Relaxed structures from a DFT study of one HF molecule on free-standing monolayer 1H-MoS2 with a vacancy of one Mo and three of its S neighbours (cut from the upper face)

They can include metastable forms, forms that only their symmetry keeps from distorting, and reference structures, such as a clean host or a free molecule. Many lattices were held, and may come from another functional. Learned potentials proposed many of the starting structures, and made any amorphous part.

A sheet (1 F, 1 H, 26 Mo and 51 S atoms), relaxed in r2SCAN+rVV10:
79
Lattice="14.2902 8.2505 0 -14.2902 8.2505 0 0 0 17" pbc="T T F"
S -1.617 4.59 6.815
S 9.49 7.345 6.794
S 11.071 10.105 6.764
S 1.631 4.536 6.896
S -4.801 4.584 6.883
S 4.77 4.584 6.897
S -9.577 7.347 6.913
S -6.365 7.328 6.895
S -3.189 7.328 6.877
S 0.001 7.303 6.887
S 3.175 7.323 6.896
S 6.331 7.34 6.873
S -11.111 10.076 6.915
S -7.931 10.083 6.893
S -4.76 10.069 6.882
S -1.588 10.058 6.893
S 1.582 10.064 6.895
S 4.747 10.093 6.895
S 7.907 10.105 6.88
S -6.346 12.833 6.869
S -3.137 12.799 6.851
S 0.025 12.817 6.865
S 3.134 12.871 6.912
S 6.3 12.858 6.917
S 0.073 1.666 7.172
S -1.317 15.674 7.343
Mo -1.626 2.735 8.27
Mo 11.08 8.254 8.273
Mo 0.003 5.448 8.427
Mo -3.188 5.491 8.426
Mo 6.363 5.512 8.437
Mo -4.768 8.24 8.45
Mo -1.596 8.222 8.442
Mo 7.929 8.253 8.419
Mo -6.335 11.002 8.439
Mo -3.18 10.983 8.448
Mo 9.525 10.988 8.42
Mo -1.586 13.677 8.405
Mo -4.732 13.765 8.397
Mo 1.647 2.776 8.489
Mo -6.373 5.501 8.459
Mo 3.185 5.502 8.468
Mo 1.584 8.229 8.452
Mo -11.1 8.305 8.494
Mo -7.94 8.252 8.454
Mo 4.759 8.254 8.452
Mo -9.499 11.011 8.463
Mo -0.006 10.978 8.452
Mo 3.159 11 8.452
Mo 6.33 11.009 8.457
Mo 1.52 13.715 8.472
Mo 4.706 13.781 8.477
S -13.078 7.558 9.364
S -1.593 4.477 9.925
S 9.596 7.358 9.926
S 11.225 9.997 9.915
S -4.762 4.561 9.991
S 1.582 4.594 10.028
S 4.796 4.598 10.016
S 7.978 4.608 9.974
S -6.355 7.331 10.018
S -3.179 7.305 10.004
S -0.012 7.284 9.992
S 3.178 7.337 10.019
S 6.367 7.342 9.999
S -9.559 7.385 10.038
S -7.907 10.092 10.009
S -4.761 10.077 10.009
S -1.595 10.054 10.005
S 1.578 10.062 10.009
S 4.75 10.087 10.016
S 7.947 10.078 9.988
S -0.057 12.835 10.03
S 3.09 12.843 10.023
S 6.318 12.846 10.019
S -3.178 12.857 9.986
H 0.33 0.857 10.102
S 3.207 1.87 10.053
F 0.216 1.826 10.236

A sheet (1 F, 1 H, 26 Mo and 51 S atoms), relaxed in r2SCAN+rVV10:
79
Lattice="14.2902 8.2505 0 -14.2902 8.2505 0 0 0 17" pbc="T T F"
S -1.7 15.488 6.794
S -3.201 1.865 6.958
S -1.604 4.572 7.013
S 1.628 4.559 7.037
S 7.93 4.578 7.034
S 9.474 7.354 6.96
S -11.107 10.06 7.034
S -1.569 10.082 7.041
S 1.605 10.082 7.036
S -3.177 12.782 6.968
S 0.058 12.864 6.997
H -0.492 16.085 7.031
S -7.942 4.602 7.089
S -4.774 4.599 7.081
S 4.766 4.584 7.07
S -9.54 7.343 7.081
S -6.353 7.333 7.083
S -3.178 7.338 7.061
S 0.007 7.322 7.053
S 3.187 7.341 7.062
S 6.342 7.344 7.056
S -7.935 10.082 7.063
S -4.761 10.071 7.058
S 4.779 10.095 7.07
S 7.936 10.11 7.065
S 3.201 12.851 7.052
F -12.477 7.214 7.247
S 0.048 1.448 7.701
Mo 11.091 8.249 8.434
Mo -1.607 2.741 8.516
Mo 9.557 5.52 8.543
Mo -1.619 13.739 8.457
Mo -4.742 2.746 8.61
Mo 1.653 2.769 8.59
Mo -9.543 5.515 8.642
Mo -6.353 5.508 8.649
Mo -3.165 5.506 8.622
Mo 0.009 5.46 8.591
Mo 3.181 5.513 8.628
Mo 6.362 5.508 8.61
Mo -11.171 8.26 8.597
Mo -7.941 8.26 8.631
Mo -4.756 8.254 8.633
Mo -1.581 8.252 8.608
Mo 1.593 8.256 8.61
Mo 4.769 8.259 8.627
Mo 7.95 8.254 8.599
Mo -9.525 10.992 8.62
Mo -6.34 11.007 8.611
Mo -3.164 11.014 8.594
Mo 0.022 11.025 8.577
Mo 3.173 11.01 8.608
Mo 6.356 11.013 8.639
Mo 1.604 13.809 8.574
S 1.305 15.688 9.929
S -1.561 4.511 10.138
S 7.985 4.613 10.141
S 9.626 7.342 10.096
S 11.232 9.976 10.087
S -1.563 10.11 10.147
S -3.134 12.911 10.11
S -0.046 12.931 10.087
S 3.14 1.813 10.176
S -7.949 4.595 10.206
S -4.739 4.572 10.183
S 1.577 4.562 10.174
S 4.777 4.586 10.173
S -6.353 7.348 10.201
S -3.157 7.337 10.184
S 0.003 7.307 10.151
S 3.175 7.346 10.184
S 6.376 7.34 10.173
S -9.59 7.382 10.171
S -7.928 10.098 10.182
S -4.742 10.109 10.173
S 1.578 10.103 10.162
S 4.756 10.097 10.186
S 7.966 10.077 10.175
S 3.111 12.859 10.161

A sheet (1 F, 1 H, 26 Mo and 51 S atoms), relaxed in r2SCAN+rVV10:
79
Lattice="14.2902 8.2505 0 -14.2902 8.2505 0 0 0 17" pbc="T T F"
S -1.617 4.555 6.226
S 9.498 7.308 6.227
S 11.083 10.061 6.198
S -4.793 4.543 6.31
S 1.638 4.529 6.268
S 4.781 4.546 6.311
S -9.57 7.298 6.316
S -6.364 7.287 6.315
S -3.191 7.292 6.297
S 0.002 7.278 6.292
S 3.188 7.296 6.304
S 6.345 7.301 6.3
S -11.089 10.02 6.282
S -7.929 10.047 6.311
S -4.764 10.03 6.306
S -1.589 10.024 6.305
S 1.589 10.028 6.302
S 4.763 10.051 6.312
S 7.923 10.064 6.31
S -6.34 12.794 6.296
S -3.142 12.755 6.267
S 0.032 12.781 6.269
S 3.152 12.822 6.31
S 6.316 12.811 6.334
S 0.064 1.558 6.694
S -1.351 15.608 6.695
Mo -1.608 2.723 7.707
Mo 11.093 8.215 7.704
Mo 1.648 2.747 7.815
Mo 0.003 5.416 7.824
Mo -3.181 5.455 7.849
Mo 9.539 10.95 7.85
Mo -1.588 13.638 7.81
Mo -4.726 13.725 7.825
Mo -6.367 5.462 7.881
Mo 3.188 5.469 7.868
Mo 6.367 5.471 7.86
Mo -7.946 8.213 7.867
Mo -4.77 8.202 7.871
Mo -1.592 8.189 7.854
Mo 1.59 8.194 7.859
Mo 4.766 8.215 7.871
Mo 7.94 8.214 7.851
Mo -11.122 8.254 7.872
Mo -3.179 10.944 7.867
Mo 0 10.942 7.857
Mo -9.512 10.967 7.87
Mo -6.338 10.962 7.864
Mo 3.168 10.958 7.861
Mo 6.34 10.968 7.88
Mo 1.542 13.686 7.862
Mo 4.712 13.735 7.883
S 1.17 15.774 8.716
S 11.252 9.962 9.339
S 3.137 1.811 9.438
S -4.754 4.526 9.416
S -1.573 4.459 9.355
S 1.573 4.53 9.406
S 4.783 4.553 9.424
S -0.004 7.246 9.397
S -9.583 7.346 9.431
S -6.362 7.294 9.437
S -3.174 7.272 9.421
S 3.178 7.294 9.429
S 6.369 7.301 9.424
S 9.607 7.317 9.357
S -4.76 10.039 9.431
S -1.584 10.021 9.418
S 1.582 10.026 9.416
S 4.753 10.049 9.434
S 7.956 10.041 9.417
S -7.925 10.051 9.424
S -6.312 12.818 9.401
S -3.167 12.816 9.406
S -0.041 12.811 9.425
S 3.093 12.808 9.427
S 6.319 12.808 9.436
F 0.11 1.793 10.692
H 1.04 1.761 10.802
